Computed values

cubic CaBa$_{2}$TeO$_{6}$ (Fm-3m) by r2SCAN -> formation energy -2.63 eV per atom
cubic diyttrium carbide (Fd-3m) by r2SCAN -> formation energy -0.40 eV per atom
monoclinic Nb$_{2}$Ca$_{4}$O$_{9}$ (P2$_{1}$/c) by r2SCAN -> formation energy -3.24 eV per atom
monoclinic BaBOF$_{3}$ (P2$_{1}$/c) by r2SCAN -> formation energy -3.57 eV per atom